Computed values

[rev-vdW-DF2] CHCHCHCHCHCHCC adsorbed on Cu(111): minimum bond length from adsorbed-species carbon to surface copper = 1.92 Å, maximum C-C bond length within the adsorbate = 1.45 Å